{"formula": "In3N2As", "sg": "No. 186", "xc": "DFT-LDA", "E_f [eV atom⁻¹]": 0.0}
{"formula": "RbBaCO3F", "sg": "No. 187", "xc": "r2SCAN+D3(BJ)", "E_f [eV atom⁻¹]": -2.6}
{"formula": "Ti2Ru2C3N", "sg": "No. 65", "xc": "HSE", "E_f [eV atom⁻¹]": -0.2}
{"formula": "Cd2SeTe", "sg": "No. 122", "xc": "TM", "E_f [eV atom⁻¹]": -0.4}
{"formula": "ScVO4", "sg": "No. 63", "xc": "GGA-PBEsol", "E_f [eV atom⁻¹]": -3.0}
{"formula": "Cd2Hg3Te5", "sg": "No. 119", "xc": "SevenNet-l3i5 (machine-learned potential)", "E_f [eV atom⁻¹]": -0.3}
{"formula": "Ti2W", "sg": "No. 164", "xc": "HSE", "remark": "doubtful: it includes the strain energy of another functional's geometry", "E_f [eV atom⁻¹]": 0.1}
{"formula": "Ti5Ta", "sg": "No. 189", "xc": "r2SCAN+rVV10", "E_f [eV atom⁻¹]": 0.1}